Q: What does DFT (r2SCAN) give for the (11-20) surface of CoNiCu2 (space group P3m1) (6.2 Å film)?
A: The surface energy per unit area is 2.14 J/m^2.

Task: estimate the DFT (LDA) result for the MoN₂Zn(11-20) surface (space group P6₃/mmc, no. 194) (film thickness 7.2 Å) (remark: doubtful: it includes the strain energy of another functional's geometry).
Answer: surface energy per unit area 2.96 J/m^2

Task: estimate the hybrid DFT (HSE06) result for the beta-NOTa(110) surface (space group P2₁/c, no. 14) (film thickness 7.0 Å).
Answer: electron affinity χ 3.12 eV

Task: estimate the rVV10 result for a two-dimensional crystal of I₂PdSe₆ (space group P-1, no. 2) (number of layers: 1) (remark: doubtful: it relaxed to a cell whose proportions differ from the given one's by over 8%).
Answer: CBM effective mass 0.77 m_e

Q: What does DFT (r2SCAN) give for a two-dimensional crystal of BiScTe₃ (space group R3m, no. 160) (2-layer-thick film) (remark: doubtful)?
A: The electron affinity χ is 5.75 eV.

Task: estimate the hybrid DFT (HSE06) result for AuCu4Sn (space group F-43m).
Answer: average DOS within approximately ±0.4 eV of the Fermi level 0.323 states/eV per atom

Task: estimate the DFT (r2SCAN) result for the In₄Sn(001) surface (space group P4/nbm, no. 125) (film thickness 13.1 Å).
Answer: average DOS within approximately ±0.2 eV of the Fermi level 0.477 states/eV per atom

Q: What does WC give for a Sb-on-Si substitution in pyrite-type N₂Si (on 1 of 8 sublattice sites)?
A: The net μ_spin per cell is 0.962 μB and the largest local magnetic moment (spin contribution) is 0.196 μB.